First-principles data

According to HISS, Au_Hf in m-HfO2 (spin state with total moment 1 μB for defect charge 0 and 0 μB for defect charge -1) (remark: one charge is never the lowest (negative U); such values missed their lab check) has a relaxation energy in charge state 0, from the equilibrium geometry of charge state -1 of 1.43 eV, a Huang–Rhys factor S for relaxation in charge state 0 from the geometry of charge state -1 of 45, an accepting-mode phonon energy ħΩ for charge state 0, along the 0/-1 configuration coordinate of 28 meV, a relaxation energy in charge state -1, from the equilibrium geometry of charge state 0 of 1.54 eV, a Huang–Rhys factor S for relaxation in charge state -1 from the geometry of charge state 0 of 45 and an accepting-mode phonon energy ħΩ for charge state -1, along the 0/-1 configuration coordinate of 30 meV. According to DD-r2SCAN, the (Vac_Si + O_i) complex in diamond cubic Si (spin state with total moment 0 μB for defect charge 0 and 1 μB for defect charge -1) (remark: such values missed their lab check) has a relaxation energy in charge state 0, from the equilibrium geometry of charge state -1 of 0.12 eV, a Huang–Rhys factor S for relaxation in charge state 0 from the geometry of charge state -1 of 7.8, an accepting-mode phonon energy ħΩ for charge state 0, along the 0/-1 configuration coordinate of 16 meV, a relaxation energy in charge state -1, from the equilibrium geometry of charge state 0 of 0.14 eV, a Huang–Rhys factor S for relaxation in charge state -1 from the geometry of charge state 0 of 8.1 and an accepting-mode phonon energy ħΩ for charge state -1, along the 0/-1 configuration coordinate of 18 meV.